Simulation summary

compound & symmetry & case & method & remark & result \\
\hline
BAs & F-43m, cubic & under [221] uniaxial tensile stress & RPBE & - & true tensile stress at 1% strain 2.90 GPa; true tensile stress at 2.5% strain 6.94 GPa; true tensile stress at 5% strain 12.8 GPa; true tensile stress at 7.5% strain 17.7 GPa; true tensile stress at 10% strain 21.5 GPa; true tensile stress at 12.5% strain 24.3 GPa \\
AlAs & F-43m, cubic & under [211] uniaxial tensile stress & PBEsol & - & true tensile stress at 1% strain 1.06 GPa; true tensile stress at 2.5% strain 2.63 GPa; true tensile stress at 5% strain 5.17 GPa; true tensile stress at 7.5% strain 7.57 GPa; true tensile stress at 10% strain 9.77 GPa; true tensile stress at 12.5% strain 11.7 GPa \\
ScN & Fm-3m, cubic & under [111] uniaxial tensile stress & PBEsol & past the first instability in r2SCAN & true tensile stress at 40% strain 88.0 GPa; true tensile stress at 42.5% strain 87.7 GPa; true tensile stress at 45% strain 87.3 GPa; true tensile stress at 47.5% strain 85.9 GPa \\
Ru & P6$_3$/mmc, hexagonal & ordered alloy with Si substituting for 1 of 16 Ru atoms, Ru$_{15}$Si (P-6m2), uncharged cell, stretched in the [0001] direction with all other strains free to relax & RPBE & - & true tensile stress at 11.3% strain 32.4 GPa; true tensile stress at 12.5% strain 31.8 GPa; true tensile stress at 15% strain 30.7 GPa \\
NbN & Fm-3m, cubic & under [211] uniaxial tensile stress & PBEsol & in r2SCAN the structure is unstable, or nearly so, even before it's strained & true tensile stress at 1% strain 2.36 GPa; true tensile stress at 2.5% strain 6.16 GPa; true tensile stress at 5% strain 12.4 GPa; true tensile stress at 7.5% strain 17.4 GPa; true tensile stress at 10% strain 20.0 GPa; true tensile stress at 12.5% strain 22.8 GPa \\
Al3Sc & Pm-3m & L12 structure, in uniaxial strain normal to (111), lateral lattice held & r2SCAN & - & true tensile stress at 18% strain 16.1 GPa; true tensile stress at 21% strain 16.1 GPa; true tensile stress at 24% strain 15.7 GPa \\
W & Im-3m, cubic & ordered alloy with Ni substituting for 1 of 16 W atoms, neutral W$_{15}$Ni supercell, space group Pm-3m, uniaxial tension along [100], transverse stresses relaxed & PBEsol & - & true tensile stress at 13.8% strain 23.4 GPa; true tensile stress at 15% strain 22.7 GPa \\
V2AlC & P63/mmc & MAX-phase structure, in tension along [0001], other stresses relaxed & RPBE & - & true tensile stress at 1% strain 2.63 GPa; true tensile stress at 2.5% strain 6.42 GPa; true tensile stress at 5% strain 12.4 GPa; true tensile stress at 7.5% strain 17.7 GPa; true tensile stress at 10% strain 22.2 GPa; true tensile stress at 12.5% strain 25.6 GPa \\
Co & Fm-3m, cubic & under [110] uniaxial tensile stress & RPBE & past the first instability in PBEsol & true tensile stress at 6.2% strain 9.30 GPa; true tensile stress at 6.8% strain 9.34 GPa; true tensile stress at 7.5% strain 9.25 GPa; true tensile stress at 8.1% strain 9.11 GPa; true tensile stress at 8.8% strain 8.89 GPa; true tensile stress at 10% strain 7.66 GPa \\
TiN & Fm-3m & ordered alloy with V on 1 of 8 Ti sites, neutral Ti7VN8 cell of symmetry Fm-3m, in tension along [100], other stresses relaxed & RPBE & - & true tensile stress at 1% strain 4.61 GPa; true tensile stress at 2.5% strain 10.6 GPa; true tensile stress at 5% strain 18.4 GPa; true tensile stress at 7.5% strain 23.9 GPa; true tensile stress at 10% strain 27.0 GPa; true tensile stress at 12.5% strain 28.1 GPa \\
BeTe & F-43m, cubic & under [110] uniaxial tensile stress & PBEsol & - & true tensile stress at 30% strain 12.1 GPa; true tensile stress at 32.5% strain 11.9 GPa; true tensile stress at 35% strain 11.7 GPa \\
Si3N4 & P31c & α-Si3N4-type structure, in tension along [0001], other stresses relaxed & r2SCAN & - & true tensile stress at 1% strain 4.18 GPa; true tensile stress at 2.5% strain 10.2 GPa; true tensile stress at 5% strain 19.6 GPa; true tensile stress at 7.5% strain 28.1 GPa; true tensile stress at 10% strain 35.8 GPa; true tensile stress at 12.5% strain 42.6 GPa \\